Computed values

Task: estimate the r2SCAN+U result for SrMnF6 (strontium manganese fluoride) (#166).
Answer: ⟨V_Bader⟩(Sr) 16.3 Å^3, ⟨V_Bader⟩(Mn) 6.1 Å^3 and ⟨V_Bader⟩(F) 12.8 Å^3

Task: estimate the r²SCAN result for intermetallic Ca3Pt7Au2 (#166).
Answer: g(EF) 0.62 per eV per atom

Task: estimate the r2SCAN+U shifted to the HSE06 gap result for Na2MgFeF7 weberite.
Answer: real part of the refractive index for E ∥ a at 589 nm 1.43, RI at 589 nm (along b) 1.43 and refractive index along the c axis at 589 nm 1.42

Task: estimate the r2SCAN+U shifted to the HSE06 gap result for SrCaCoO4 (strontium calcium cobalt oxide) (#2).
Answer: refractive index in the long-wavelength limit 1.97, optical dielectric constant 3.88, optical constant n at 589 nm 2.06, Δn(λ → ∞) 0.111, optical birefringence at 589 nm 0.131 and Abbe number (νd) 12

Task: estimate the r²SCAN result for CuAgAu4 (Cmmm).
Answer: unscreened Drude plasma frequency ħω_p 8.20 eV, lowest bare plasma energy over all polarisations 7.93 eV, plasmonic quality factor −ε1/ε2 at 633 nm 1.9, total solar absorptance of an opaque surface 20 %, VLT (10 nm film) 46 % and width of the hyperbolic region 0.00 eV

Task: estimate the r2SCAN+rVV10 result for Na3RuCl7 (sodium ruthenium chloride) (#8).
Answer: mh* along a 3.1 m₀ and effective hole mass parallel to b 5.4 m₀

Task: estimate the r2SCAN+rVV10 result for C16H6CuN8 (#2).
Answer: imaginary part of the dielectric constant due to interband transitions at 3 eV 0.00 and imaginary part of the dielectric constant due to interband transitions at 5 eV 2.9

Q: What does r²SCAN give for ZrPdCuAl (F-43m)?
A: The CIE 1976 lightness is 71, the CIE a* is 3, the CIELAB b* is 3 and the C* (CIELAB color) is 4.

Task: estimate the r²SCAN result for intermetallic La2Rh3PdGa4 (#115).
Answer: ⟨V_Bader⟩(La) 21.4 Å^3, ⟨V_Bader⟩(Rh) 21.9 Å^3, ⟨V_Bader⟩(Pd) 20.0 Å^3 and ⟨V_Bader⟩(Ga) 15.3 Å^3

Q: What does r²SCAN give for intermetallic Mg4Cu (#87)?
A: The unscreened plasma frequency is 6.75 eV, the root-mean-square Fermi velocity is 10.7 ×10⁵ m/s, the ρλ is 12.1 ×10⁻¹⁶ Ω m², the minimum unscreened plasma frequency is 6.34 eV, the maximum Drude plasma frequency is 6.94 eV and the best-axis ρλ is 11.4 ×10⁻¹⁶ Ω m².

Task: estimate the r²SCAN result for intermetallic V12CoGa3 (#47).
Answer: magnetization M 0.00 μB/atom

Task: estimate the r²SCAN result for intermetallic MgHfRh2Ga2 (#164).
Answer: N_5d(EF) of Hf in states/(eV·Hf atom) 0.73, N_4d(EF) of Rh in states/(eV·Rh atom) 0.57, N_4s(EF) of Ga in states/(eV·Ga atom) 0.056 and N_4p(EF) of Ga in states/(eV·Ga atom) 0.46

Task: estimate the r²SCAN result for La2Pd5Ga4 (Fmmm).
Answer: average volume per atom 19.4 Å³/atom

Task: estimate the r²SCAN result for intermetallic Ti2Rh3Sn (#164).
Answer: electron occupation of the 5p subshell per tin atom 3.0 and DOS-weighted average of E − EF over occupied Sn 5p states -4.07 eV

Q: What does r²SCAN give for Y3AuGa3Ge2 (P-62m)?
A: The electron occupation of the 4p subshell per gallium atom is 2.2, the DOS-weighted average of E − EF over occupied Ga 4p states is -3.80 eV, the electron occupation of the 4s subshell per germanium atom is 1.3, the DOS-weighted average of E − EF over occupied Ge 4s states is -9.06 eV, the electron occupation of the 4p subshell per germanium atom is 2.9 and the DOS-weighted average of E − EF over occupied Ge 4p states is -3.16 eV.

Q: What does r2SCAN+rVV10 give for K3Pt2S4 (potassium platinum sulfide) (#63)?
A: The magnetization M is 0.11 μB/atom.

Q: What does HSE06 give for TiIrO4 (titanium iridium oxide) (#7)?
A: The size of the largest magnetic moment inside any iridium atomic sphere is 0.47 μ_B and the size of the largest magnetic moment inside any oxygen atomic sphere is 0.16 μ_B.

Task: estimate the r²SCAN result for intermetallic La5In2Ga (#55).
Answer: average volume per atom 31.9 Å³/atom

Q: What does r²SCAN give for intermetallic SrPd3Tl2 (#191)?
A: The absolute value of eQV_zz/h at the palladium nucleus is 72.1 MHz, the highest-frequency Pd NQR line is 21.3 MHz, the electric field gradient Vzz at Tl is -31.5 ×10²¹ V/m² and the η of the EFG at Tl is 0.00.

Q: What does r²SCAN give for intermetallic Ti2PdZn (#139)?
A: The unscreened plasma frequency is 5.35 eV, the root-mean-square Fermi velocity is 4.63 ×10⁵ m/s, the ρλ is 8.46 ×10⁻¹⁶ Ω m², the minimum unscreened plasma frequency is 5.24 eV, the maximum Drude plasma frequency is 5.40 eV and the best-axis ρλ is 8.00 ×10⁻¹⁶ Ω m².

Task: estimate the HSE06 result for TlAg2RhCl8 (thallium silver rhodium chloride) (#10).
Answer: calculated Eg^dir 1.30 eV, calculated band gap in the presence of spin-orbit coupling 1.31 eV and calculated SOC-corrected minimum direct gap 1.31 eV

Task: estimate the r²SCAN result for Sc5CoPd2 (Pbam).
Answer: nearest-neighbour bond length d(Sc–Co) 2.58 Å and nearest-neighbour bond length d(Sc–Pd) 2.79 Å

Q: What does r2SCAN+SOC give for vacancy-ordered double perovskite Cs2HfBr6?
A: The VB spin splitting is 0.00 meV, the α (VB spin splitting) is 0.00 eV Å, the energy separation of the spin-split conduction bands is 0.00 meV and the conduction band spin splitting parameter αc is 0.00 eV Å.

Q: What does r2SCAN+rVV10 shifted to the HSE06 gap give for Rb2K5O2I3 (I4/mmm)?
A: The n(E ⊥ c) at 589 nm is 1.76 and the refractive index along the c axis at 589 nm is 1.80.